At the HSE level, LiMoO2(PO4) (#33) shows a calculated least direct gap of 4.13 eV.

At the r²SCAN level, PdAl6 (Cmcm) shows an energy of the cheapest swap of two unlike atoms of 0.04 eV.

According to r²SCAN, the (10-1) surface of Ag16Cu8RuO4(PO4)7 (P1) (remark: perhaps lowered by a distortion) has a surface energy of 0.5 J/m2.

According to HSE, SnGeO4 (P2/c) has an energy of formation of -1.7 eV/atom.

According to GGA-PBEsol, Ba2NbO4 (#139) has a shear modulus of 56 GPa and a Young's modulus of 145 GPa.

According to r2SCAN+rVV10, the (331) surface of PaScTc2 (Fm-3m) has a surface energy of 2.1 J/m2.

According to r2SCAN+rVV10, InGeTe3(0001) surface (#162) has an ionization energy of 5.5 eV.

According to DD-r2SCANH with spin-orbit coupling, kesterite-type Ag2ZnGeS4 has an excess of the least direct gap over the band gap by DD-r2SCANH of 0.00 eV.